Calculated properties

Within r2SCAN meta-GGA, a (11-20)-oriented surface of IrAl3 (No. 166) (4.3 Å thick) (remark: doubtful) is found to have an electronic density of states near the Fermi level (within about 0.2 eV) of 0.617 states/eV per atom.

A (11-20)-oriented surface of 1T-platinum ditelluride (10.1 Å thick) was studied in DFT-LDA, where its electronic density of states near the Fermi level (within about 0.2 eV) equals 0.426 states/eV per atom.

The (001) surface of CaGe (Cmcm) (15.7 Å film) was studied in DFT-LDA, where its electronic density of states near the Fermi level (within about 0.2 eV) equals 0.239 states/eV per atom.

Within DFT (PBEsol), a (10-10)-oriented surface of cobalt monoaluminide (No. 166) (5.4 Å thick) is found to have an electronic density of states near the Fermi level (within about 0.2 eV) of 0.911 states/eV per atom, an electron spin polarization in an energy window around EF of -27.75 % and a maximum spin magnetic moment on a single atom of 1.358 μB.

A (100)-oriented surface of Ti2Mo2CN (No. 119) (4.2 Å thick) was studied in r2SCAN meta-GGA, where its electronic density of states near the Fermi level (within about 0.2 eV) equals 0.650 states/eV per atom.

Within DFT (PBE), a (110)-oriented surface of Ru2CoNi (No. 47) (6.3 Å thick) is found to have an electronic density of states near the Fermi level (within about 0.2 eV) of 1.259 states/eV per atom, an electron spin polarization in an energy window around EF of 3.53 % and a maximum spin magnetic moment on a single atom of 1.257 μB.

Within DFT (PBEsol), a (110)-oriented surface of TaNbP2 (No. 25) (10.5 Å thick) (remark: doubtful) is found to have an electronic density of states near the Fermi level (within about 0.2 eV) of 0.358 states/eV per atom.

A (111)-oriented surface of gamma′-TaCo3 (6.2 Å thick) was studied in WC, where its electronic density of states near the Fermi level (within about 0.2 eV) equals 1.720 states/eV per atom.

A (11-20)-oriented surface of TaPbSe2 (No. 187) (6.8 Å thick) was studied in PW91 (remark: doubtful), where its electronic density of states near the Fermi level (within about 0.2 eV) equals 0.306 states/eV per atom.

Within DFT (PBEsol), a (10-10)-oriented surface of Zr3C2N (No. 162) (4.9 Å thick) is found to have an electronic density of states near the Fermi level (within about 0.2 eV) of 0.555 states/eV per atom.

Within DFT (PBE), a slab model of the (010) surface of WMo (t_film ≈ 9 Å, surface ∥ parent {110}_cubic) is found to have an electronic density of states near the Fermi level (within about 0.2 eV) of 0.806 states/eV per atom.

Within r2SCAN meta-GGA, an atomically thin sheet of hafnium(IV) telluride (No. 164) (4-layer stack) is found to have an electronic density of states near the Fermi level (within about 0.2 eV) of 0.215 states/eV per atom.